Simulation summary

formula  symmetry  system  functional  energy of substitution [eV]
NbPt5Pd2  I4/mmm  Mo substituting for Nb, 1 in 5  PET-OMAD-S (machine-learned potential)  1.74